Simulation summary

With r2SCAN, we obtain for In2Ga2Al3P7 (space group No. 160) an E_f of -0.55 eV/atom.